Computed values

* oxygen vacancy (V_O) close to the interface between amorphous ZrO2 and amorphous SiO2, mixed Si/Zr coordination (1 Si, 2 Zr), 0.3 Å inside a-SiO2 from interface 2: HISS (remark: one site in one model; one charge is only metastable; includes a wider rearrangement of the stack; the same calculation in HSE06 missed its lab check) +2/+1 CTL referenced to the VBM of amorphous ZrO2 5.90 eV
* substrate-free (100) film of beta-Ga2O3 (C2/m) made up of 6 cationic layers, indexed on a 12.2 × 3.0 × 5.8 Å cell, 2×1 cell, bare, doped with 2 N for O and 1 O vacancy per 35 Å² cell, dopants in the middle layers: r2SCAN+rVV10 (remark: not checked against measurements) energy to dissolve nitrogen, consuming NH3 and producing H2O 2.400 eV per N, magnitude of the dopant-induced change in the vacuum potential step across the slab 1.26 eV
* Q³ α-cristobalite SiO2(101) surface (4.9 SiOH nm⁻²), band of the O-H stretch of hydrogen-bonded OH bonded to Si (one mode per cell) at the reacting site after the step O-Ru(C5H5)* + H2O → O-Ru(OH)* + CpH (earlier: RuCp2 binds at O-H and loses Cp as CpH), lateral cell size 1.6 nm²: GGA-PBEsol (remark: not checked against measurements; the product may have lower forms) infrared intensity per cell for polarization perpendicular to the surface 59 km/mol
* W(CO)6 adsorbed on a free monolayer of MoS2, with one top S in 16 missing, coverage 0.72 per nm², intact: r2SCAN+rVV10 (remark: at best metastable, as a reacted form is lower in r2SCAN+rVV10) shortest nonbonded C···S distance between adsorbate C and surface S 3.53 Å
* clean h-La2O3(0001) surface, surface O atom (bonded to 3 La, and to Hf of the adsorbate; 0.4 Å above the adsorbate-free surface's top heavy atom) beside intact adsorbed HfCl4, coverage 0.83 × 10¹⁴ cm⁻²: PBEsol ΔSCF on r2SCAN+rVV10 geometries (remark: its lab check passed, but had no case like this; a little less sure, as it converged slowly) binding energy Eb of the oxygen 1s level with respect to the vacuum level of the surface without adsorbates (calibrated to one measured line) 535.21 eV
* the transition state of the gas-phase protolysis SnCl4 + HBr → SnBrCl3 + HCl, singlet path: ωB97X-D3(BJ) r(H–Cl) for the bond being formed 1.51 Å, Mayer bond order of the developing hydrogen–chlorine bond 0.51
* alpha-alumina, complex formed by a Cu interstitial and N substituting for O (Cu_i–N_O), charge -1, spin 1/2, about C1 symmetry, nucleus: O with 4 Al at 1.87 to 1.99 Å, 1.91 Å from the atom with the most spin: r2SCAN on HSE06 geometries (remark: this charge is never the stable one) ¹⁷O quadrupole coupling constant 2.74 MHz, atomic spin population (Voronoi partitioning) 0.013 electrons
* Mo3Si in Pm-3n, Li on Mo's site: RPBE on r2SCAN geometries (remark: not checked against measurements) dissolution energy of Li with elemental bulk Li and Mo as reference states 1.12 eV
* trisilylamine adsorbed on bare β-Si3N4(0001), molecular adsorption, coverage 0.67 nm⁻²: ωB97M-V//r2SCAN+rVV10 (remark: not checked against measurements; the surface is metastable, as it has a lower form; at best metastable, as a reacted form is lower in r2SCAN+rVV10) ΔE_ads (negative means binding) -2.56 eV
* an N vacancy near the interface of Si3N4 on the polar faces of GaN, 6.0 Å into the GaN from interface 2, the N face, (000-1), of GaN against Si3N4: HSE06 hybrid DFT (remark: one site in one model; a metastable level; this method missed its lab check) thermodynamic charge-state transition energy (+3/+2) from the valence band top of GaN 0.34 eV, thermodynamic charge-state transition energy (+2/+1) from the valence band top of GaN 0.30 eV
* gas-phase oxidative addition Ir(hfac)(CO)2 + SiH2Cl2 -> IrH(SiHCl2)(hfac)(CO)2 (hfac = hexafluoroacetylacetonate), hfac: hexafluoroacetylacetonate: PW6B95-D3(BJ)//ωB97X-D3(BJ) (remark: the same calculation in ωB97M-V missed its lab check on activation energies) Δ‡H at 298 K (singlet PES, referenced to separated reactants) 51.9 kJ mol⁻¹
* AlMo3 in Pm-3n, vacancy-mediated Mg diffusion, substituting for Mo, as a complex with a vacant Mo site: r2SCAN meta-GGA Bader charge on Mg in the most stable configuration 1.57 e, m_Mg, lowest-energy state 0 Bohr magnetons, ΔV_rel (ground state) -0.5 Å³, closest Mg-Al contact in the lowest-energy structure 2.70 Å, closest Mg-Mo contact in the lowest-energy structure 2.80 Å
* ferroelectric lithium niobate in R3c, Na substituting for Nb (NaNb): HSE06 hybrid DFT nearest-neighbour Na–O distance, charge state +2 2.13 Å, displacement of Na from the lattice site in charge state +2 0.62 Å
* m-zirconia, As substituting for O (AsO), O site in a shell of 3 Zr, mean radius 2.09 Å, charge states 0 and -1 with net moments of 1 μB and 0 μB respectively: DD-r2SCAN (remark: it has rearranged away from the named sites; one charge is never the lowest (negative U)) acceptor ionization energy (0/-) 3.77 eV, (0/-) acceptor level below the conduction band 2.24 eV
* Br/Ge(100)-(2×1) with Br-Ge-Ge-Br dimers, etch step (*Ge)2(*GeBr)GeBr + H2O(g) + H2O(g) → (*Ge)2(*GeBr)Ge(OH) + HBr(g) + H2O(g) (H2O replacing Br, with a second H2O as the proton's relay), periodic slab with a lateral area of 1.28 nm²: HSE06-D3(BJ)//r2SCAN+rVV10 (remark: not checked against measurements) pre-reaction coadsorption energy of the two molecules (negative values indicate binding) -0.85 eV, reaction energy ΔEr (free reactants → free products) 0.88 eV, reaction energy ΔEr (free reactants to adsorbed products, desorption excluded) 0.13 eV, desorption energy E_des of both gas-phase products 0.76 eV
* short-circuited TiN(111)/Hf0.5Zr0.5O2(001)/TiN(111) capacitor with a polar Pca2_1 film and Ti-terminated electrodes, 8 cation planes thick, ordered alloy, rock-salt TiN strained to fit the film, single domain, polarization counted from cubic fluorite, with Ga in place of all the outermost cations and 1/2 O removed for each outermost cation at its top interface, polarized away from the top interface, planes counted from the interface that the polarization points away from: r2SCAN+rVV10 (remark: not checked against measurements; an interface reacted; the film became distorted at an interface) average cation charge from Bader analysis in cation layer 1 0.98 e, average cation charge from Bader analysis in cation layer 2 2.68 e, average cation charge from Bader analysis in cation layer 3 2.68 e, average cation charge from Bader analysis in cation layer 4 2.68 e, average cation charge from Bader analysis in cation layer 5 2.68 e, average cation charge from Bader analysis in cation layer 6 2.65 e